{"formula": "additional phosphorus atom in the amorphous Hf41Si11N48 matrix", "case": "initial guess: largest voids, structure relaxed, mean across sites", "xc": "DFT-r2SCAN", "remark": "a learned potential made the glass", "Bader charge of P (at the easiest hop's saddle) [e]": -1.50, "Bader volume of P (at the easiest hop's saddle) [Å³]": 26.3, "magnetic moment of P (at the easiest hop's saddle) [μB]": 0, "distance from P to its nearest atom (at the easiest hop's saddle) [Å]": 2.30}
{"formula": "zinc-blende gallium phosphide", "sg": "F-43m", "case": "vacancy-N pair (v_P–N_P), charge -1, atom: P with 4 Ga at 2.34 to 2.44 Å, 3.8 Å from the defect", "xc": "DFT-r2SCAN", "Bader charge of P (ground state) [e]": -0.81, "change in the Bader charge of P (from the perfect crystal) [e]": -0.01}
{"formula": "titanium carbide", "sg": "Fm-3m", "case": "P interstitial migration, P on a C site with the C atom pushed out at rest, highest saddle for 3D diffusion, P coordinated by 2 C and 1 Ti, host Ti displaced from lattice sites", "xc": "DFT-r2SCAN", "Bader charge of P [e]": 1.19, "Bader volume of P [Å³]": 8.5}
{"formula": "cobalt disilicide", "sg": "Fm-3m", "case": "P interstitial defect (P_i), ground-state configuration, P substitutes on the Co sublattice and kicks the Co atom out, 1 Co + 8 Si nearest neighbours, Co atoms displaced from ideal positions", "xc": "DFT-r2SCAN", "Bader charge of P [e]": -1.37, "Bader volume of P [Å³]": 18.1}
{"formula": "rhodium silicide", "sg": "Pnma", "case": "P interstitial defect (P_i), alternative low-energy site, P kicks out a host Si atom and occupies its site, coordinated by 6 Rh and 2 Si, 0.07 Å from the nearest ideal Si position, with host Si displaced off-lattice", "xc": "DFT-r2SCAN", "Bader charge of P [e]": -0.09, "Bader volume of P [Å³]": 13.1}
{"formula": "zinc-blende indium phosphide", "sg": "F-43m", "case": "substitutional Ru impurity at the In site (Ru_In), charge +1, atom: P with 1 Ru at 2.27 Å and 3 In at 2.63 Å, 2.3 Å from the defect", "xc": "DFT-r2SCAN", "Bader charge of P (ground state) [e]": -0.58, "change in the Bader charge of P (from the perfect crystal) [e]": 0.24}
{"formula": "dititanium nitride", "sg": "P4_2/mnm", "case": "P interstitial migration, P substitutional on a N site by kick-out in the ground state, highest saddle of [001] migration, P coordinated by 6 Ti + 2 N", "xc": "DFT-r2SCAN", "Bader charge of P [e]": -1.54, "Bader volume of P [Å³]": 17.6}
{"formula": "clean Ge(100)-p(2×2) with buckled dimers", "case": "P atom (in Cl2P; bonded to 2 Cl, and to Ge of the surface) of reacted PCl3 (split into Cl2P (on Ge) and Cl (on Ge)), areal coverage of 0.78 per square nanometer", "xc": "r²SCAN on r²SCAN+rVV10 geometries", "remark": "other products may be lower; less sure, as electrons probably drifted into a level that the hole pulls down", "Bader charge of P (with the core hole, counting its charge) [e]": 0.42, "adsorbate's gain of Bader electrons with the core hole (which overstates the charge transfer)": 0.65}